Calculated properties

According to r²SCAN+D3(BJ)-ATM, TiS$_{2}$ in I4$_{1}$/amd has a density of states within about 0.2 eV of the Fermi energy of 0.118 states/eV per atom. At the DFT (PBEsol) level, Rb$_{2}$MoCl$_{4}$Br$_{2}$ in I4/mmm shows a density of states within about 0.2 eV of the Fermi energy of 0.611 states/eV per atom, a spin polarisation of the electronic states near the Fermi level of 100 % and a largest atomic spin magnetic moment of 1.427 μB. According to DFT (LDA), In$_{3}$GaBi$_{4}$ in I-42m (at the lattice parameters of In$_{3}$GaSb$_{4}$) has a density of states within about 0.2 eV of the Fermi energy of 0.049 states/eV per atom. According to DFT (LDA), La2PdCu in Amm2 has a density of states within about 0.2 eV of the Fermi energy of 1.025 states/eV per atom and an average v$_{F}$ of 2.870 10⁵ m/s. At the optB88-vdW level, Ti3TaRu4 in P4/mmm shows a density of states within about 0.2 eV of the Fermi energy of 0.501 states/eV per atom. At the DFT (r2SCAN) level, CoNiCuAl$_{2}$ in P3m1 ([0001]–[1-100] shear strain: +4.5%) shows a density of states within about 0.2 eV of the Fermi energy of 0.538 states/eV per atom, an energy relative to the unstrained structure of 4.335 meV per atom and a shearing stress of 2.408 GPa. According to rVV10, RhPdZnAl in P4mm has a density of states within about 0.2 eV of the Fermi energy of 0.352 states/eV per atom and an average v$_{F}$ of 5.453 10⁵ m/s. At the hybrid DFT (HSE06) level, YAl$_{2}$Si$_{2}$ in C2/m shows a density of states within about 0.2 eV of the Fermi energy of 0.493 states/eV per atom.